First-principles data

| crystal | system | functional | remark | result |
|---|---|---|---|---|
| trifluoroacetylacetone (enol) adsorbed on β-Si3N4(0001) with 6.0 NH2 and 6.0 NH per nm² | molecular adsorption, coverage 0.67 nm⁻² | HSE06-D3//r²SCAN+rVV10 | not checked against measurements; at best metastable, as a reacted form is lower in r2SCAN+rVV10 | E_ads (negative for stable adsorption) -0.56 eV |
| gas-phase dissociative ionization e⁻ + SiF2(NMe2) → SiF(NMe2) + F⁺ + 2 e⁻ | - | PBE0-D3(BJ)//ωB97X-D3(BJ) | not checked against measurements | thermochemical threshold at 0 K 21.91 eV |